First-principles data

tetradymite-type Bi2TeSe2, selenium monovacancy (V_{Se}) by the study of a defect in HSE06 (with r2SCAN+rVV10's lattice and size correction) => energy distance from the anion vacancy's deepest charge transition level to the closer band edge with the HSE06 hybrid functional 0.25 eV, E_C − E_D (HSE06) 0.25 eV
InZnGeAs3 (Cm), arsenic monovacancy (V_{As}) by a hydrogen-like model (on r2SCAN+rVV10's band mass) (remark: a hydrogen-like estimate) => energy distance from the anion vacancy's deepest charge transition level to the closer band edge with the HSE06 hybrid functional 0.05 eV